MS1 run on V2Mo (Fd-3m, No. 227), neutral Vac_Mo center, 24-atom supercell, Mo-rich conditions finished: defect formation enthalpy ΔHf = 5.42 eV
MACE-MPA-0 (machine-learned potential) run on In2GaP2As (P-3m1, No. 164), neutral In_P center, vs. pure elements, 24 atoms/cell finished: defect formation enthalpy ΔHf = 0.23 eV
PBEsol run on Sc8As4S3 (C2/m, No. 12), neutral V_Sc center (next to 2 As and 3 S), vs. pure elements, 30 atoms/cell finished: defect formation enthalpy ΔHf = 2.55 eV
PBEsol run on CoAl3 (P4_2/mnm, No. 136), neutral V_Co center, 32-atom supercell, Al-rich conditions finished: defect formation enthalpy ΔHf = 0.52 eV
r²SCAN+SOC run on Lu4Ru7Ge6 (Im-3m, No. 229), neutral V_Ru center (4-fold site), vs. pure elements, 34 atoms/cell (remark: doubtful: it includes the strain energy of another functional's geometry) finished: defect formation enthalpy ΔHf = 1.49 eV
PBEsol run on LaCu3Ga4 (P4/mmm), neutral Cu vacancy (5-fold site), 32-atom cell, from the pure elements finished: defect formation enthalpy ΔHf = 0.89 eV
HSE06+D3(BJ) run on TaSn2SSe5 (P3m1, No. 156), neutral S_Se center (site 2 of 5), vs. pure elements, 36 atoms/cell (remark: doubtful: it includes the strain energy of another functional's geometry) finished: defect formation enthalpy ΔHf = -0.26 eV
r²SCAN+D3(BJ) run on TiSn4S10 (P-3m1, No. 164), neutral Ti_i center, vs. pure elements, 45 atoms/cell (remark: doubtful) finished: defect formation enthalpy ΔHf = -1.29 eV
rVV10 run on germanium carbide (P2/m, No. 10), neutral V_Ge center (site 2 of 2), 32-atom supercell, Ge-rich conditions (remark: doubtful: the cell, or its vacuum, may be too small for this result) finished: defect formation enthalpy ΔHf = 2.36 eV
SevenNet-l3i5+D3(BJ) (machine-learned potential) run on InGa3Te2Se2 (P3m1, No. 156), neutral In_Se center (site 3 of 4), vs. pure elements, 48 atoms/cell finished: defect formation enthalpy ΔHf = 1.81 eV
HSE06 run on Y4Ir7Ge6 (Im-3m, No. 229), neutral Ge_Ir center (4-fold site), vs. pure elements, 34 atoms/cell (remark: doubtful: it includes the strain energy of another functional's geometry) finished: defect formation enthalpy ΔHf = 0.91 eV
r²SCAN+SOC run on TaW2Mo5 (I4/mmm, No. 139), neutral Mo_W center, vs. pure elements, 32 atoms/cell finished: defect formation enthalpy ΔHf = 0.03 eV
MACE-MPA-0 (machine-learned potential) run on Pt3NiAl4 (P4/mmm, No. 123), neutral V_Pt center (8-fold site), vs. pure elements, 32 atoms/cell (remark: doubtful: it relaxed to a cell whose proportions differ from the given one's by over 8%) finished: defect formation enthalpy ΔHf = 1.60 eV
r2SCAN run on ScInGaN3 (Cm, No. 8), neutral Sc_Ga center (site 1 of 2), vs. pure elements, 36 atoms/cell finished: defect formation enthalpy ΔHf = -2.82 eV
SevenNet-0 (machine-learned potential) run on SrZnBiSb (C2/m, No. 12), neutral V_Zn center, vs. pure elements, 32 atoms/cell finished: defect formation enthalpy ΔHf = -0.04 eV
rVV10 run on Hf2TaSSe5 (P3m1, No. 156), neutral V_Se center (site 5 of 5), vs. pure elements, 36 atoms/cell finished: defect formation enthalpy ΔHf = 3.56 eV
r2SCAN run on Zr6CN (P-31c, No. 163), neutral V_N center, vs. pure elements, 32 atoms/cell finished: defect formation enthalpy ΔHf = 4.24 eV
rev-vdW-DF2 run on LaPd8Cu4 (C2/m, No. 12), neutral Pd_Cu center, vs. pure elements, 26 atoms/cell (remark: doubtful: it includes the strain energy of another functional's geometry) finished: defect formation enthalpy ΔHf = 0.42 eV
r²SCAN+SOC run on Ca2PtAl3 (P6_3/mmc, No. 194), neutral V_Pt center, vs. pure elements, 36 atoms/cell finished: defect formation enthalpy ΔHf = 4.38 eV
PBEsol run on Ga7AlAsSb7 (R3m, No. 160), neutral Al_Sb center (site 7 of 7), vs. pure elements, 48 atoms/cell finished: defect formation enthalpy ΔHf = 1.48 eV
BEEF-vdW run on Mg5HfAg4 (P4/mmm), neutral Mg vacancy (site 2 of 3), 40-atom cell, from the pure elements (remark: doubtful: it includes the strain energy of another functional's geometry) finished: defect formation enthalpy ΔHf = 1.16 eV
r2SCAN run on YNiSi (I41md), neutral Ni vacancy, 30-atom cell, from the pure elements finished: defect formation enthalpy ΔHf = 1.64 eV
PET-OMat-S+D3(BJ) (machine-learned potential) run on In7GaP7Sb (Cm), neutral In-on-P antisite (site 1 of 7), 32-atom cell, from the pure elements finished: defect formation enthalpy ΔHf = 2.21 eV
OFR2 run on Pt2AgS3 (P-3m1, No. 164), neutral Pt_Ag center, vs. pure elements, 36 atoms/cell (remark: doubtful: it includes the strain energy of another functional's geometry) finished: defect formation enthalpy ΔHf = 1.32 eV